DFT results

1. stack of SiO2 on the polar faces of 4H-SiC, interface 1, the Si face, (0001), of 4H-SiC against SiO2: r2SCAN meta-GGA (remark: one small model of the interface; the same calculation in HSE06 missed its lab check) valence band offset (VBM of 4H-SiC less that of amorphous SiO2) 1.77 eV, conduction band offset (CBM of amorphous SiO2 less that of 4H-SiC) 1.99 eV